r2SCAN meta-GGA predicts that rhombohedral Y2ScGaN4 [No. 166] (remark: doubtful: it includes the strain energy of another functional's geometry) has a formation energy of -1.53 eV/atom.
vdW-DF-cx gives trigonal La2Se2S [No. 164] (remark: doubtful: it relaxed to a cell whose proportions differ from the given one's by over 8%) a formation energy of -2.07 eV/atom.
DFT-LDA gives AuAg2In [P-3m1] a formation energy of 0.02 eV/atom.
MACE-MPA-0 (machine-learned potential) gives cubic NbW7 [No. 229] a formation energy of -0.03 eV/atom.
PET-OMAD-S (machine-learned potential) predicts that tetragonal HfSiC2 [No. 115] has a formation energy of 0.01 eV/atom.
WC gives cubic CuZnN [No. 216] a formation energy of 0.48 eV/atom.
DFT-LDA gives chalcopyrite Ga0.5Al0.5P (remark: doubtful: it includes the strain energy of another functional's geometry) a formation energy of -0.50 eV/atom.
DFT-LDA gives rhombohedral TiNbCN [No. 160] a formation energy of -1.34 eV/atom.
optB86b-vdW predicts that hexagonal Ni3SnIn2 [No. 187] has a formation energy of -0.24 eV/atom.
DFT (PBEsol) gives Al3In [Pm-3m] a formation energy of 0.13 eV/atom.
DFT (PBEsol) predicts that tetragonal ordered Ga0.5In0.5N [No. 115] has a formation energy of -0.27 eV/atom.
DFT (PBEsol) predicts that CaCuO2 [P4/mmm] has a formation energy of -1.85 eV/atom.
PET-MAD-S 1.6 (machine-learned potential) predicts that Nowotny–Juza LiZnP has a formation energy of -0.67 eV/atom.
r²SCAN+SOC gives trigonal TiNbC [No. 156] a formation energy of -0.67 eV/atom.
DFT (PBEsol) gives tetragonal ordered Ta0.5Nb0.5Mo [No. 123] a formation energy of -0.16 eV/atom.
PET-OMAD-S (machine-learned potential) gives HfTi3B8 [P6/mmm] a formation energy of -1.09 eV/atom.
DFT (PBEsol) predicts that TaNbN [P4/nmm] has a formation energy of -0.82 eV/atom.
DFT (PBEsol) predicts that HfBe7 [P-6m2] has a formation energy of 0.28 eV/atom.
PW91 gives TaV [Pm-3m] a formation energy of 0.02 eV/atom.
SevenNet-0 (machine-learned potential) predicts that WMoCSi [Pmm2] (remark: doubtful: it relaxed to a cell whose proportions differ from the given one's by over 8%) has a formation energy of -0.18 eV/atom.
PET-OMAD-S (machine-learned potential) gives tetragonal PbSiGe2 [No. 115] a formation energy of 0.21 eV/atom.
r2SCAN meta-GGA gives tetragonal BaAl4 [No. 139] a formation energy of -0.29 eV/atom. When it is measured, the formation enthalpy is -28 kcal/mol (298 K).
DFT (PBE) gives orthorhombic Si2As2O [No. 36] a formation energy of -0.68 eV/atom.
r2SCAN meta-GGA predicts that rock salt LaS [No. 225] has a formation energy of -2.46 eV/atom. In experiments on it, the formation enthalpy is -109 kcal/mol, or -2.36 eV/atom (298 K).
DFT (PBEsol) predicts that trigonal NiAl2 [No. 164] has a formation energy of -0.31 eV/atom.
PET-OMAD-S (machine-learned potential) predicts that MgAgSn [F-43m] has a formation energy of -0.20 eV/atom.
DFT (PBEsol) predicts that Li2ZnGe [F-43m] has a formation energy of -0.34 eV/atom.
PET-OMat-S (machine-learned potential) gives cubic TiWRuNi [No. 216] a formation energy of -0.09 eV/atom.
MACE-MPA-0 (machine-learned potential) predicts that hexagonal LuPdGe [No. 186] has a formation energy of -0.96 eV/atom.
DFT (PBEsol) gives SnSi3O8 [Immm] a formation energy of -2.44 eV/atom.
r2SCAN meta-GGA gives ZrWAlC [P63mc] a formation energy of -0.43 eV/atom.
PET-OMat-S (machine-learned potential) predicts that tetragonal GaAl3P2As2 [No. 115] has a formation energy of -0.50 eV/atom.